[GGA-PBE] TaNbO5 (space group C2/m), C2/m order with 100% unlike pairs: energy relative to the C2/m order with 0% unlike pairs = 1.695 meV/atom